- InGaO₃ (101̄0)/KHoS₂ (0001) interface: r²SCAN+rVV10 with HSE06 band edges (remark: 4f levels left out) valence band offset E_v(film) − E_v(substrate) -2.73 eV, conduction band offset E_c(film) − E_c(substrate) -2.61 eV
- Cu₄Al in P2₁3, #198: DFT-r2SCAN shear modulus G 55 GPa, Young's modulus 148 GPa
- Rb₂PbCl₆ (110) with a CuSe₂ (010) overlayer: r²SCAN+rVV10 (remark: this method failed a lab check: work of separation) work of separation per unit area 0.301 J/m²
- NiAl (110) contact on trigonal La₂O₃ (0001), coincidence cell 4: r²SCAN+rVV10 with HSE06 band edges (remark: this method failed a lab check: a barrier's change between two metals on one substrate) electron barrier height 2.06 eV, hole barrier height 3.21 eV
- Ca₃PN (100)/BaGeF₆ (112̄0) interface: r²SCAN+rVV10 with HSE06 band edges valence band offset E_v(film) − E_v(substrate) 7.80 eV, conduction band offset E_c(film) − E_c(substrate) 0.864 eV
- YB₁₂ (100) contact on SrO (100): r²SCAN+rVV10 with HSE06 band edges (remark: this method failed a lab check: a barrier's change between two metals on one substrate) electron barrier height 0.677 eV, hole barrier height 4.10 eV
- ZnBe₂S₃ in Fdd2, #43: DFT-r2SCAN shear modulus G 55 GPa, Young's modulus 138 GPa
- MgO (100) with a ZnGa₂O₄ (100) overlayer: r²SCAN+rVV10 work of separation per unit area 1.19 J/m², shortest distance across the interface 1.92 Å, interface dipole potential step ΔV 1.50 eV